DFT results

In experiments on ZnSe (wurtzite, P63mc) at ambient pressure, the band gap is 2.8 eV. wurtzite zinc selenide [P63mc, No. 186] (4 GPa) was studied in PBE0, where its calculated smallest valence-to-conduction band gap at the same k-point equals 3.238 eV.
Within DFT-PBEsol, BaHfPb2O6 [P4mm, No. 99] is found to have a minimum optical phonon frequency ω_min at the Γ point (imaginary modes negative) of -94.10 cm^-1.
Within DFT-r2SCAN, Pb3SnS2Se2 [Cmmm, No. 65] is found to have a minimum optical phonon frequency ω_min at the Γ point (imaginary modes negative) of -98.65 cm^-1.
Within DFT-PBEsol, KNaTeBr4Cl2 [C2, No. 5] is found to have a me* of 1.22 m₀.
Pb2Ge2STe3 [R3m] was studied in N12, where its formation enthalpy equals -0.18 eV atom⁻¹.
Within DFT-r2SCAN, Zr3TiN4O2 [Cm, No. 8] is found to have a highest phonon frequency at q = 0 for the cell used in the calculation of 693.4 cm^-1.
Within MACE-MPA-0 (machine-learned potential), V2CuS4 [Imm2, No. 44] (10 GPa) (remark: without LO-TO splitting) is found to have a highest phonon wavenumber at q = 0 (without LO–TO splitting) of 414 cm^-1.
SrPbS2 [P4/mmm, No. 123] was studied in DFT-HSE06, where its calculated band-gap energy equals 1.28 eV.
Ga6P2AsSb3 [P3m1, No. 156] (+3.6% uniaxial deformation along [0001]) was studied in DFT-PBEsol, where its mean atomic volume equals 25.2 Å³ per atom.
In2Al3As2Sb3 [Imm2, No. 44] was studied in DFT-PBEsol, where its mean atomic volume equals 28.6 Å³ per atom.
Within HISS+SOC, Ba2SrZn2 [P-3m1, No. 164] is found to have a calculated band-gap energy of 0.00 eV.
CdGeBr6 [R-3] was studied in BEEF-vdW, where its formation enthalpy equals -0.68 eV atom⁻¹.
Within HISS, BaMgAl3 [I-4m2] (remark: without LO-TO splitting) is found to have a highest phonon wavenumber at q = 0 (without LO–TO splitting) of 323 cm^-1.
SrAcGaO4 [I4mm, No. 107] (using the SrAcAlO4 cell parameters) was studied in HSE06+BSE, where its BSE refractive index at 589 nm equals 2.139.
Within DFT (LDA), ordered Sr0.75Ca0.25Ag2 [Cm, No. 8] is found to have an electronic DOS in a window of about ±0.4 eV centered on the Fermi energy of 0.374 states/eV per atom and a mixing energy relative to CaAg2 and SrAg2 in the Imma structure of 4.858 meV/atom.
MgPb3Sn2S6 [C2/m, No. 12] (4 GPa) was studied in DFT-PBEsol, where its mean atomic volume equals 22.4 Å³ per atom.
Within HSE06+BSE, tetragonal CsN3 [I4/mcm] is found to have an EB of the lowest-lying direct exciton of 3.048 eV and a photon energy of the first optically allowed exciton resonance of 4.635 eV.
Within TM, Pb5SSe2Te2 [I4mm, No. 107] is found to have a mean atomic volume of 30.5 Å³ per atom.
Within PBEsol+SOC, Li7Zn [Fm-3m, No. 225] is found to have an electronic DOS in a window of about ±0.2 eV centered on the Fermi energy of 0.486 states/eV per atom.
CaIrNiP2 [I-4m2] was studied in DFT (LDA), where its calculated band-gap energy equals 0.00 eV.
Ru3Cu2Ag [P3m1] was studied in DFT-PBEsol, where its formation enthalpy equals 0.28 eV atom⁻¹.
Within PET-MAD-S 1.6+D3(BJ) (machine-learned potential), BSe (boron monoselenide) [R-3m, No. 166] (+0.8% (0001) biaxial strain) (remark: without LO-TO splitting) is found to have a highest phonon wavenumber at q = 0 (without LO–TO splitting) of 1008 cm^-1.
Within DFT-r2SCAN, VRuAs [F-43m, No. 216] is found to have a minimum optical phonon frequency ω_min at the Γ point (imaginary modes negative) of 216.8 cm^-1, a mean clamped-ion dielectric constant of 25.44, an average κL at 300 K of 30.72 W m⁻¹ K⁻¹, an isotropic average of the lattice thermal conductivity tensor at 300 K in the absence of isotopic disorder of 31.82 W m⁻¹ K⁻¹, a zero-frequency electronic refractive index (directional average) of 5.044 and a birefringence n∥ − n⊥ relative to the optic axis of 0.000.
Within OFR2, Mo3Rh2Pt [P4/mmm, No. 123] is found to have a mean atomic volume of 14.6 Å³ per atom.